Simulation summary

Crystal & Case & Method & Remark & Result \\
\hline
O-site F dopant in a-InGaZnO4 (3 K/ps quench) & nearest neighbors of the original O atom: Ga (1.88 Å), Zn (2.02 Å), Zn (2.10 Å), In (2.29 Å) & r2SCAN meta-GGA & a learned potential made the glass; not checked against measurements; one site in one model; in a larger cell the conduction band may take its electrons; the ion has left its site, so it's more like an interstitial near a neutral vacancy & (+1/−1) thermodynamic transition level below the conduction band edge -0.94 eV \\
interstitial O in amorphous In-Ga oxide (In:Ga = 3:1) & at a site where it rests at charge 0 as a peroxide ion, with O bonded to In at 2.16 Å, In at 2.25 Å, In at 2.45 Å, and O bonded to Ga at 2.01 Å, In at 2.10 Å & r2SCAN meta-GGA & a learned potential made the glass; not checked against measurements, and a related check on crystals missed; the RPA puts such levels lower in energy; one site in one model & (0/−2) thermodynamic transition level below the conduction band edge 0.38 eV \\